DFT results

HSE06 on r2SCAN+rVV10 geometries predicts that a free-standing Hf0.5Zr0.5O2 slab (parent phase: polar orthorhombic Pca21, orientation: (101), cation layers: 8) (polar axis c, Hf and Zr in alternate planes, at -3% biaxial strain, with 1 × (OH⁻ added on the positive face and H⁺ added on the negative face) per 35 Å² cell) (remark: not checked against measurements; rough, as the bare film leaves this phase) has an energy change from the bare film (per pair of charges put on the faces, taking up H2O, negative if favorable) of -2.380 eV. transition-state theory on HSE06-D3(BJ)//r2SCAN+rVV10 predicts that bis(2,4-dimethylpentadienyl)ruthenium adsorbed on a full inhibitor layer of acetic acid (bound by AcOH + OH* → C2H3O2* + H2O; 0.7 per nm²) on methylated amorphous SiO2 (a model of SiOCH), with 2.8 Si-CH3 and 1.4 OH per nm² (1.45 nm² cell) (remark: not checked against measurements; one patch of a glass that a learned potential made; the slab may have a lower form; with estimated vibrations) has a log10 of the rate constant of molecular desorption in s⁻¹ (150 °C) of 11.6. PBEsol + Landauer transport predicts that the (410) symmetrical tilt boundary (Σ = 17, [001] axis) in f.c.c. Ir (remark: the same calculation in r2SCAN missed its lab check) has a specific resistance of 0.611 fΩ m², a mean electron reflection probability of 55.6 % and a Landauer conductance per area of 0.9105 ×10¹⁵ S/m². r2SCAN-D4//ωB97X-D3(BJ) predicts that the initial complex formed between SiH2Cl2 and HN(CH3)2 in the gas phase before protolytic cleavage to SiH2ClN(CH3)2 and HCl (calculated as a singlet) (remark: not checked against measurements) has an enthalpy at 298 K relative to the separated reactants of -36.7 kJ/mol. optB88-vdW//rev-vdW-DF2 gives the surface reaction SiHCH3(ad) → CH3(ad) + SiH(ad) on Si-terminated MoSi2(10-11) (hexagonal phase) (remark: not checked against measurements) a reaction energy (each species adsorbed separately) of -0.22 eV. harmonic transition-state theory on optB88-vdW//rev-vdW-DF2 gives the reaction O2* → 2 O* on Ru(0001) precovered with 2.9 tmm per nm² (1.02 nm² cell, tmm: trimethylenemethane) (remark: the same calculation in rev-vdW-DF2 missed its lab check on clean surfaces' barriers; no saddle, as the path falls straight to the products) a log10 of the backward rate constant in s⁻¹ (300 °C, per site at unit coverages) of -17.2. rev-vdW-DF2//r2SCAN+rVV10 predicts that the reaction tBuCOOH → O2CtBu* + H* (by O-H scission; tBuCOOH = pivalic acid) on a-Al2O3 (7.2 OH/nm²) (simulation cell cross-section 1.11 nm²) (remark: not checked against measurements; one patch of a glass that a learned potential made; the slab has a lower form) has a reaction energy (from the separated reactants to the adsorbed products, with the surface annealed) of -1.47 eV. r2SCAN gives an O atom (bonded to 3 Ga at 1.88 to 1.91 Å) in a-InGaO (In:Ga = 1:5) (undefected host, quenched structure no. 1) (remark: such values missed their lab check; a learned potential made the glass) a quadrupole coupling C_Q of ¹⁷O of 6.05 MHz and a field-gradient asymmetry η of 0.59. HSE06-D3//r2SCAN+rVV10 predicts that acetylacetone (enol) adsorbed on bare bixbyite Y2O3(111) (intact molecule, surface coverage 0.52 nm^-2) (remark: at best metastable, as a reacted form is lower in r2SCAN+rVV10) has an adsorption energy (negative if bound) of -2.54 eV. rev-vdW-DF2 predicts that CF2C(O)CHC(CF2)O adsorbed on Cu(111) (remark: this method missed its lab check) has a formation energy (against H2O(g), CH4(g), HF(g) and H2(g)) of 10.15 eV. PBEsol predicts that a 4-atom Mo cluster on Ta(110) (lowest form found, unreacted with the surface) (remark: the same calculation in r2SCAN+rVV10 missed its lab check) has a binding energy per atom against isolated adatoms (positive if bound) of 0.58 eV, an energy to detach one atom as an isolated adatom of 1.03 eV, an energy per atom relative to the bulk metal of 0.71 eV, a binding energy per atom against free atoms (positive if bound) of 6.41 eV and an energy to split into adsorbed clusters of 2 and 2 atoms of 1.19 eV. r2SCAN gives a N3≡Ga• dangling bond near the SiO2/GaN polar-face interfaces (0.7 Å into the GaN from interface 1, the Ga face, (0001), of GaN against SiO2, total charge 0, reaction: among the atoms of Ga• + HCl, a step that breaks O-H and forms Ga-Cl) (remark: one path at one site in one model; the products have a lower arrangement; not checked against measurements) an energy of the final state relative to the neutral dangling bond alone and HCl in the gas of 0.53 eV.